DFT results

Crystal	Symmetry	Theory	Volume [Å³ per atom]
AgAlCdSc	Pmmm, No. 47	PET-MAD-S 1.6 (machine-learned potential)	19
NbPd5Si	Cmmm, No. 65	GGA-PBEsol	15
Pb4S2SeSn2Te3	Amm2, No. 38	MACE-MPA-0 (machine-learned potential)	32
Y5PdTe4	I4/m	PET-MAD-S 1.6 (machine-learned potential)	29
BRu6Sc2	Fm-3m, No. 225	r²SCAN	14
Ni3In	P63/mmc	SevenNet-l3i5 (machine-learned potential)	13
Pb4Se5Sr	Immm, No. 71	GGA-PBEsol	29
C4Hf2NbTi	R3m, No. 160	GGA-PBEsol	11
AlAs2Hf5Zr	Amm2, No. 38	HSE	20
AuCu2Y3	P4/mmm, No. 123	r²SCAN	22
CoSe4V2	C2/m, No. 12	r²SCAN	17
Ag2GeHgS2Se2	P1, No. 1	GGA-PBEsol	24
Ag3Au3CaLa2	P-62m, No. 189	r²SCAN	24
KN6Rb	I422, No. 97	r²SCAN	17
F2O6P2Ti	P-3, No. 147	HSE06+D3	13
TiVRhGa	F-43m	GGA-PBEsol	14
Cd6NiPtAu4	I4/mmm	r²SCAN	18
Cu2IrNi3	P-3m1, No. 164	GGA-PBEsol	11
GeHfO8SiZr	I-4m2, No. 119	optB88-vdW	12
Pd3V4	P6/mmm, No. 191	GGA-PBEsol	14
RhZn2Ga	P63/mmc	GGA-PBEsol	15
C2Ga2TiZr5	Amm2, No. 38	SevenNet-l3i5 (machine-learned potential)	17
InRhY	P-62m, No. 189	PET-OMat-S (machine-learned potential)	22
LiAgSc2Se4	I-4	BEEF-vdW	28